{"compound": "ordered CdSe₀.₅S₀.₅", "space_group": "Cmmm", "method": "GAM", "alloy formation enthalpy from the P42/mnm parent compounds CdSe and CdS [meV per atom]": 5.330}